Simulation summary

At the LDA level, vacancy-compensated Nd-doped Pca2₁ HfO2, Nd on 6.25% of cation sites and vacancies on 1.56% of O sites ((111) film at +2% biaxial strain, one quasi-random Hf30Nd2O63 cell, single domain, axis 1 the long one and 3 along the polarization as counted from fluorite) (remark: not checked against measurements) shows a stiffness coefficient C11 of 333 GPa, a stiffness coefficient C22 of 371 GPa, a stiffness coefficient C33 of 367 GPa, a stiffness coefficient C23 of 117 GPa, a stiffness coefficient C13 of 99 GPa and a stiffness coefficient C12 of 124 GPa. According to HSE06 on r2SCAN+rVV10 geometries, the 5-cation-layer unsupported (001) slab of anatase TiO2 (space group I41/amd) (bare) (remark: this method missed its lab check; the k-mesh can miss a band edge) has a depth of the bulk valence band maximum below the average of the two surface vacuum levels of 7.93 eV. At the r2SCAN level, an O atom (bonded to 3 Ga; 3.11 Å from the defect) at an O vacancy (charge 0; the missing O was bonded to 3 Ga; nearest metals Ga at 1.4 Å, Ga at 1.5 Å, Ga at 2.3 Å, Ga at 3.2 Å and Ga at 3.6 Å) in am-Ga2O3 (remark: such values missed their lab check; a learned potential made the glass) shows a ¹⁷O quadrupolar coupling constant C_Q of 5.52 MHz and an electric field gradient asymmetry parameter of 0.49. According to transition-state theory on optB88-vdW//r2SCAN+rVV10, the reaction OH* + SiMe3(NHSiMe3) → hmds* + H2O (SiMe3(NHSiMe3) = hexamethyldisilazane) on amorphous HfO2 surface bearing 6.7 OH groups per nm² (1.19 nm² cell, gas at 10 Pa) (remark: r2SCAN+rVV10 missed its lab check on sticking probabilities; one patch of a glass that a learned potential made; with estimated vibrations) has a log10 of the first-order rate constant for reaction of the adsorbed species, in s⁻¹, at 250 °C of 1.2. At the r2SCAN level, a free-standing 1.18 nm thick (001) film of NbAs (I41md) (8 atomic layers, unlike faces with the top one Nb-terminated, with 8.3 Cl atoms/nm² adsorbed in an ordered layer on the top face, 300 K, current along the more conductive in-plane <100> axis) (remark: not checked against measurements; for the clean film: magnetic here, unlike the bulk, perhaps spuriously) shows a fraction of the adsorbate-free film's ballistic conductance along the same lattice direction of 1.63. At the LAK on r2SCAN geometries level, a Zn atom (neighbours O at 1.88, 1.91 and 1.95 Å; nearest metal Ga at 2.97 Å; 4.56 Å from the defect) at an O vacancy (charge +1; the missing O was bonded to 1 In, 2 Ga and 1 Zn; nearest metals Ga at 1.9 Å, Ga at 2.1 Å, In at 2.3 Å, Zn at 2.5 Å and Ga at 2.9 Å) in amorphous InGaZnO4 with a low mass density of 4.75 g cm⁻³ (remark: a learned potential made the glass; this form is never the stable one in HSE06) shows a l = 0 component of the spin population in the atom's PAW augmentation sphere of 0.006 electrons, a np↑ − np↓ within the atomic PAW sphere of 0.004 electrons and a d spin density integrated over the atom's PAW sphere of 0.002 electrons. At the RPBE//r2SCAN+rVV10 level, the reaction CF3C2H4SH → C3H4F3S* + H* (by C-H scission) on bare copper(111) (0.88 nm² cell) (remark: r2SCAN+rVV10 missed its lab check on barriers) shows an activation energy from the adsorbed state of 1.90 eV and a transition-state energy relative to the separated reactants of 2.11 eV. At the DD-PBE0 on HSE06 geometries level, substitutional boron adjacent to substitutional indium (B(Si)–In(Si)) in diamond cubic elemental silicon (Fd-3m) (charge -1, spin 1/2, about C3v symmetry, nucleus: In with 1 B at 2.46 Å and 3 Si at 2.56 Å, part of the defect, 2.46 Å from the atom with the most spin) (remark: the isotropic part lacks core polarization) shows an isotropic hyperfine coupling constant a_iso for ¹¹⁵In of -13.6 MHz and a ¹¹⁵In anisotropic HF coupling A_aniso (A∥ = A_iso + 2A_aniso) of 71.7 MHz. According to rev-vdW-DF2, adsorbed Ni(CO)4 on Ni/Si-terminated NiSi(111) (remark: some starts fell apart, so it may be short-lived) has a longest C–O bond in the adsorbed species of 1.43 angstrom. At the LDA level, wurtzite Al0.67Sc0.33N with Zn on 12.5% of the cation sites and compensating vacancies on 4.17% of the N sites (stress-free, one quasi-random Al26Sc16Zn6N46 cell, single domain) (remark: not checked against measurements) shows a piezoelectric stress coefficient e33 of 2.74 C m⁻², a piezoelectric stress coefficient e31 of -0.66 C m⁻², a piezoelectric stress coefficient e15 of -0.26 C m⁻² and a clamped-film piezoelectric coefficient e31,f of -2.70 C m⁻². According to HISS, a threefold-coordinated Ge defect (bonded to three Ge) to which F is added, near the interface of HfO2 on (001)-oriented Ge (0.6 Å into the Ge from interface 2, the lower (001) face of Ge against HfO2) (remark: one site in one model; the site was built around H, so may be tight; a lower structure may be missing; the passivant also bonds to other atoms; not checked against measurements) has a ΔE_pass (molecular F2 reference, EF at Ge midgap, negative if exothermic) of -4.09 eV and a passivation energy with HF, releasing 1/2 H2 (negative if exothermic, Fermi level at Ge midgap) of -1.05 eV. According to harmonic transition-state theory on r2SCAN+rVV10//rev-vdW-DF2, the reaction MoO2(acac)2* → MoO2(CH3C(O)CHC(CH2)O)(acac)* + H* on Mo(321) (acac: acetylacetonate) (remark: the same calculation in rev-vdW-DF2 missed its lab check on barriers) has a base-10 logarithm of the forward reaction rate constant in s⁻¹ at 200 °C of 12.3, a base-10 logarithm of the forward reaction rate constant in s⁻¹ at 300 °C of 12.4, a base-10 logarithm of the forward reaction rate constant in s⁻¹ at 400 °C of 12.5, a lg(k_rev/s⁻¹) at 300 °C, site-normalised, unit coverages of -4.9 and a log10 γ at 300 °C, γ = reaction probability per gas-surface collision of 0.0. According to DD-PBE0 on r2SCAN geometries, an extra Ru atom in amorphous Si3N4 (charge 0, mean over cells' lowest sites) (remark: not checked against measurements; a learned potential made the glass; the guest binds to a flaw of the glass in some cells) has a solution energy relative to a free Ru atom of -3.53 eV. According to rev-vdW-DF2//r2SCAN+rVV10, the reaction AlMe3 → AlMe2* + Me* (AlMe3 = trimethylaluminium) at a full inhibitor layer of bis(dimethylamino)dimethylsilane (bound by SiMe2(NMe2)2 → SiC6H17N2* + ½ H2; 1.9 per nm²) on bare ruthenium(0001) (1.57 nm² cell) (remark: not checked against measurements; the inhibitors move aside, over an unknown barrier) has a ΔE_rxn (separated reactants → adsorbed products) of -0.76 eV. At the HSE06-D3(BJ)//r2SCAN+rVV10 level, the etch step Cl2(g) → Cl (on 1 N) + Cl (on 1 Si), with the surface's N-Si parted (Cl2 breaking its Cl-Cl bond) on clean (10-10) face of beta-Si3N4 (1.32 nm² cell) (remark: not checked against measurements) shows a reaction energy from separated reactants to product of -4.07 eV. According to rev-vdW-DF2, BF3* → BF2* + F* on Rh(111) (remark: this method missed its lab check) has an Ea from the adsorbed reactant of 1.06 eV and an apparent activation energy relative to the gas-phase reactant of 0.85 eV. At the HSE06 on r2SCAN geometries level, an O atom (bonded to 3 In; 2.06 Å from the defect) at an O vacancy holding two H (charge +2; as one H on metal and a hydroxyl; the missing O was bonded to 1 In and 3 Zn; nearest metals In at 2.0 Å, Zn at 2.1 Å, Zn at 2.3 Å, Zn at 2.8 Å and Zn at 3.1 Å) in amorphous In-Ga-Zn-O (In:Ga:Zn = 3:1:1) (remark: such values missed their lab check; a learned potential made the glass) shows a ¹⁷O quadrupolar coupling constant C_Q of 4.33 MHz. At the r2SCAN+rVV10 level, a free-standing (011) slab of monoclinic (P21/c) ZrO2 with 8 cation layers (with 3 HF taken up on each face per 38 Å² cell) (remark: not checked against measurements) shows a surface energy per unit area (mean of both faces, relative to the crystal and free HF at 0 K) of -0.87 J m-2, a relative energy ΔE taking the bulk m-phase (P21/c) and isolated HF at 0 K as zero of -256.9 meV per cation and a binding energy per adsorbed HF relative to the pristine film (negative for favorable binding) of -2.107 eV. According to transition-state theory on r2SCAN+rVV10, the reaction MoCp2H2 → MoH(C5H5)2* + H* (MoCp2H2 = bis(cyclopentadienyl)dihydridomolybdenum) at a full inhibitor layer of aniline (bound by aniline → C6H6N* + ½ H2; 2.0 per nm²), less one molecule per cell, on bare tungsten(110) (1.48 nm² cell, gas at 10 Pa) (remark: not checked against measurements; an unconfirmed saddle; with estimated vibrations) has an activation energy of the reaction from the adsorbed state, from the local Arrhenius slope at 250 °C of 0.13 eV, a log10(ν / s⁻¹) of the reaction out of the adsorbed state at 250 °C of 13.1, a log10 of the first-order rate constant for reaction of the adsorbed species, in s⁻¹, at 250 °C of 11.9, a log10 kr (reverse reaction, kr in s⁻¹) at 250 °C of 12.1 and a base-10 logarithm of the reactive sticking coefficient, 250 °C of 0.0. According to scalar-relativistic r2SCAN, an isolated neutral He–Cl atom pair (lowest electronic state found, positive if the Cl end is positive) has a permanent dipole moment (PDM) at R = 0.05 Å of 1.13 D, a permanent dipole moment (PDM) at R = 0.07 Å of 1.93 D, a permanent dipole moment (PDM) at R = 0.1 Å of 2.66 D, a permanent dipole moment (PDM) at R = 0.125 Å of 2.83 D, a permanent dipole moment (PDM) at R = 0.15 Å of 2.80 D and a permanent dipole moment (PDM) at R = 0.2 Å of 2.61 D. At the PBEsol on r2SCAN+rVV10 geometries level, iron substituting for titanium at the 180-degree domain wall on (100) in tetragonal PbTiO3 (with a and b clamped to SrTiO3, charge -1, defect at (0.5, 0.5, 0.5) of the non-polar parent's cell, one defect per 65 Å² of wall, wall moving held flat) (remark: not checked against measurements) shows a domain-wall motion barrier without the defect, for the same wall area of 0.317 eV. According to B2GP-PLYP-D3(BJ)//ωB97X-D3(BJ), gaseous TaClBr2 (name: dibromochlorotantalum) (remark: the singlet is spin-contaminated, so the true gap may differ much; a ground state's spin is unsure) has a singlet energy relative to the triplet (without ZPE) of 0.02 eV. At the transition-state theory on rev-vdW-DF2//r2SCAN+rVV10 level, the reaction [C5H7O2]* + Hf(NMe2)4 → NMe2* + [C5H7O2]Hf(NMe2)3* (Hf(NMe2)4 = tetrakis(dimethylamido)hafnium) at a full inhibitor layer of acetylacetone (enol) (bound by Hacac + OH* → C5H7O2* + H2O; 3.6 per nm²), less one molecule per cell, on amorphous Al2O3 with 7.2 OH per nm² (1.11 nm² cell, gas at 10 Pa) (remark: not checked against measurements; an unconfirmed saddle; one patch of a glass that a learned potential made; the slab has a lower form; with estimated vibrations) shows a log10 of the first-order rate constant for reaction of the adsorbed species, in s⁻¹, at 250 °C of -16.0. At the r2SCAN+rVV10 level, polar orthorhombic (Pca21) HfO2 with La on 3.12% of the cation sites and F on 1.56% of the anion sites (stress-free, one quasi-random Hf31LaO63F cell) shows an effective coordination of La atoms of 6.8, a mean La bond length of 2.354 angstrom, an effective coordination of Hf atoms of 6.8, a mean Hf bond length of 2.134 angstrom, an effective coordination of O atoms of 3.4 and a mean O bond length of 2.135 angstrom. At the rev-vdW-DF2 level, Cl in place of one Al atom 4.0 Å below the Al-terminated Al3Ti(110) surface (remark: this method missed its lab check on pure metals) shows a Cl_Al defect formation energy with chemical potentials fixed by gas-phase HCl minus ½ H2 for Cl and the elemental solid for Al of 1.38 eV. According to PBEsol, chemical (antisite) disorder in Ni5Al3 (Cmmm) (long-range order parameter 0.76, where 1 is ordered and 0 random) (remark: a cell changed shape, which a film might not allow) has a density of states at the Fermi level of 0.54 states/(eV atom) and a total energy per atom referenced to the perfect lattice of 0.089 eV per atom. According to PBEsol + Landauer transport, the bcc W(110) / 4 atomic planes of hcp Ti(0001) / hcp Ru(0001) junction (listed from the bottom up, matched at 10:9:12 surface cells, strained by up to 3.8%, each crystal's close-packed rows turned from the last one's by 0° then 29°) (remark: the same calculation in r2SCAN missed its lab check on sharp joins of pure metals; an idealized interface) has a resistance–area product (RA) of 3.04 fΩ m², an average probability that an electron coming from the lower W is reflected of 70.6 %, a mean electron reflection probability for incidence from the upper Ru of 85.1 % and a Landauer conductance per unit cross-sectional area of 0.2558 ×10¹⁵ S/m². According to r2SCAN+rVV10, the reaction In* + 3 Hdmae(g) → In vacancy holding 3 H + In(dmae)3(g) (dmae = 2-dimethylaminoethoxide) at a top In atom (originally bonded to 5 O) on clean (111) surface of bixbyite In2O3 (1.78 nm² cell) (remark: this method missed its lab check on which materials etch; the last uptake includes an O atom's return to its site) has an overall reaction energy per atom removed of -0.38 eV. According to PBE0-D3(BJ), gaseous SiBr3CH3 has a C-H bond length of 1.09 angstrom, a Si-C bond length of 1.84 angstrom and a Si-Br bond length of 2.21 angstrom. According to ωB97X-D3(BJ), the gas-phase addition MoO2(acac)2 + H2O → MoO(acac)2(OH)2 (acac: acetylacetonate) has a Hirshfeld (stockholder) charge of molybdenum in the product of 0.99 e. According to r2SCAN, the (011) boundary between two Pca21 Hf0.75Zr0.25O2 domains whose polarizations differ by 90° and meet head to tail (a twin that exchanges b and c, by the operation (-a,c,b), cations ordered with one Zr in each 12-atom cell) (remark: not checked against measurements) has a domain wall energy density of 609.9 mJ/m², a domain-wall migration barrier for a one-step shift of the whole wall, with O staying in its cation tetrahedron of 92.8 mJ/m² and a polarization step across the wall, oxygen staying in its cation tetrahedron of 73.8 μC/cm². According to transition-state theory on HSE06-D3(BJ)//r2SCAN+rVV10, the reaction C6H6N* + H2 → aniline + H* at a full inhibitor layer of aniline (bound by aniline + OH* → C6H6N* + H2O; 3.6 per nm²) on wz-CoO(0001) with 5.7 bridging OH nm⁻², as a model of the native oxide on cobalt (1.40 nm² cell, gas at 10 Pa) (remark: r2SCAN+rVV10 missed its lab check on layers' densities and losses; includes a rearrangement of the surface; the reference surface relaxed to a lower form; the surface rearranged as it relaxed) has a log10 of the site-normalised net rate (s⁻¹) at 150 °C, parallel reactions not considered of -5.6, a log10 of the site-normalised net rate (s⁻¹) at 250 °C, parallel reactions not considered of -3.1, a log10 of the site-normalised net rate (s⁻¹) at 350 °C, parallel reactions not considered of -1.5 and a log10 of the site-normalised net rate (s⁻¹) at 450 °C, parallel reactions not considered of -0.7.